First-principles data

With DFT-r2SCAN, we obtain for a (110)-oriented monoclinic AlV$_{8}$Ge$_{2}$ surface [C2/m] (7.9-Å-thick slab) a density of states within about 0.2 eV of the Fermi energy of 0.950 states/eV per atom.
Calculations on a (010)-oriented monoclinic CdPb$_{5}$Se$_{6}$ surface [C2/m] (12.8-Å-thick slab) with DFT-HSE06 yield a calculated lowest direct bandgap of 1.647 eV.
Calculations on indium substituting for gallium (next to 3 As and 1 Sb) in orthorhombic Al$_{2}$Ga$_{5}$As$_{3}$Sb$_{4}$ [Imm2] (1 out of 10) with DFT-r2SCAN yield a lattice constant a of 4.234 angstrom, a lattice constant b of 29.64 angstrom, a c lattice constant of 5.951 angstrom, an average distance from the dopant site to its 4 nearest neighbors of 2.687 angstrom and a per-atom volume change ΔV/V$_{0}$ of 1.498 %.
With PBEsol+DMFT, we obtain for a (110)-oriented tetragonal NiRh$_{5}$Ir$_{4}$ surface [P4/mmm] (3.8-Å-thick slab) a maximum PM-phase persistent d-shell moment of 0.350 Bohr magnetons, a largest instantaneous d-electron local moment of 1.315 Bohr magnetons and a mass enhancement m*/m of 1.253.
With HISS, we obtain for molybdenum substituting for tungsten in inverse trirutile V$_{2}$WO$_{6}$ (1 out of 4) a total magnetic moment per cell of 16 Bohr magnetons and a largest local magnetic moment (spin contribution) of 1.636 Bohr magnetons.
Calculations on a (110)-oriented tetragonal In$_{5}$Y$_{4}$Sr surface [P4/mmm] (10.6-Å-thick slab) with HSE12s yield a calculated band gap of 0.00 eV.
With DFT-PBEsol, we obtain for trigonal AlNbTiC [P$\bar{3}$m1] a density of states within about 0.4 eV of the Fermi energy of 0.339 states/eV per atom.
With DFT-HSE06, we obtain for gallium substituting for cobalt (next to 8 Fe and 4 Pt) in orthorhombic Ni$_{3}$Pt$_{4}$Co$_{3}$Fe$_{6}$ [Cmmm] (1 out of 6) (remark: doubtful: the cells may be in different spin or electronic states, so their differences needn't come from the stated change) a density of states within about 0.4 eV of the Fermi energy of 0.274 states/eV per atom, a near-E$_{F}$ spin polarization of -36.87 % and a total magnetic moment per cell of 56.55 Bohr magnetons.